[HSE06 with spin–orbit coupling] GaP1−xSbx (x = 0.6875)/AlP1−xSbx (x = 0.625) heterojunction, pseudomorphic on InP(001): valence band lineup (GaP0.3125Sb0.6875 measured from AlP0.375Sb0.625) = 0.485 eV, calculated band gap of AlP0.375Sb0.625 = 1.383 eV
[a dielectric-dependent hybrid with spin–orbit coupling] KxAg1−xNbO3 (x = 0.5)/KNbO3 heterojunction, pseudomorphic on SrTiO3(001): valence band lineup (K0.5Ag0.5NbO3 measured from KNbO3) = 0.515 eV, calculated band gap of K0.5Ag0.5NbO3 = 2.588 eV, calculated band gap of KNbO3 = 2.983 eV